Computed values

PET-OMAD-S (machine-learned potential) predicts that PbHgSe₂ (space group No. 166) (remark: without LO-TO splitting) has a top zone-centre optical mode of 142 1/cm.

PBEsol+DMFT predicts that MgVBr6 (space group R-3) (+3% biaxial strain in the (0001) plane, other dimensions held) has a max. long-lived d moment (PM state) of 1.198 μB, a largest equal-time local magnetic moment of any d shell of 1.865 μB and a quasiparticle mass renormalization of 2.446.